Computed values

| Compound | Symmetry | Case | Functional | Remark | Result |
|---|---|---|---|---|---|
| MoP | P-6m2, no. 187 | - | vdW-DF-cx | - | density of states within about 0.2 eV of the Fermi level 0.391 states/eV per atom; mean Fermi velocity 6.223 10⁵ m/s |
| Ca2IrCuN2 | Pmmm | - | GGA-PBEsol | - | density of states within about 0.2 eV of the Fermi level 0.339 states/eV per atom; shear modulus (Hill average) 57.06 GPa; Young's modulus (Hill average) 147.1 GPa; Poisson's ratio (Hill average) 0.289; longitudinal speed of sound in a polycrystal 5.452 km/s; transverse speed of sound in a polycrystal 2.971 km/s |
| Sc3Pd2Ni | P4/mmm, no. 123 | uniaxial [110] strain of -1% | r²SCAN+SOC | - | density of states within about 0.2 eV of the Fermi level 0.582 states/eV per atom; energy relative to the unstrained cell 0.526 meV/atom; uniaxial stress, positive in tension -1.179 GPa |
| Cu3Ni | Pmm2, no. 25 | - | HSEsol | - | density of states within about 0.2 eV of the Fermi level 0.331 states/eV per atom; mean Fermi velocity 6.861 10⁵ m/s |
| BaAuCd3 | I4mm, no. 107 | - | LDA | - | density of states within about 0.2 eV of the Fermi level 0.587 states/eV per atom |
| Hf5Ru3 | P4/mmm, no. 123 | - | GGA-PBEsol | - | density of states within about 0.2 eV of the Fermi level 0.679 states/eV per atom; shear modulus (Hill average) 87.17 GPa; Young's modulus (Hill average) 224.3 GPa; elastic constant C11 331.5 GPa; elastic constant C12 104.4 GPa; elastic constant C13 112.8 GPa |
| Y2Sc2Si2N | I4/mmm, no. 139 | - | r²SCAN+SOC | - | density of states within about 0.2 eV of the Fermi level 0.787 states/eV per atom |
| NaBi2 | Fd-3m | - | GGA-PBEsol | doubtful | density of states within about 0.2 eV of the Fermi level 0.630 states/eV per atom |
| LaZnGe | P4/nmm | - | optB88-vdW | - | density of states within about 0.2 eV of the Fermi level 0.973 states/eV per atom |
| Hf4NiSi | I422, no. 97 | - | SCAN | - | density of states within about 0.2 eV of the Fermi level 1.052 states/eV per atom |
| Ti2CuZn | I4/mmm, no. 139 | - | HSE06 | - | density of states within about 0.2 eV of the Fermi level 0.800 states/eV per atom; mean Fermi velocity 4.166 10⁵ m/s |
| ScCu2Ga | P4/mmm | - | TM | - | density of states within about 0.2 eV of the Fermi level 0.420 states/eV per atom; mean Fermi velocity 5.340 10⁵ m/s |